Calculations on the fluorite-type CoSi2 (111) surface (12.3 Å thin film) with WC (remark: doubtful: it includes the strain energy of another functional's geometry) yield a specific surface energy of 1.67 J m-2.
Calculations on the (11-20) surface of Ca2NCl (P-3m1) (5.4 Å film) with PBEsol yield an E_vac − E_CBM of 1.37 eV.
With PBEsol, we obtain for a (010) film of TaNb3Ru4 (about 12 Å thick (on the ordered crystal's own axes), with V for the outermost Nb) a WF of 4.74 eV.
Calculations on In substituting for Si in LaMnSi (P4/nmm) (25% In) with r2SCAN (remark: doubtful: it relaxed to a cell whose proportions differ from the given one's by over 8%) yield a density of states within about 0.4 eV of the Fermi energy of 0.608 states/eV per atom, a spin polarization near the Fermi level of -21.34 %, a total spin moment m_s of the cell of 14.67 μB and a maximum local spin moment of 3.820 μB.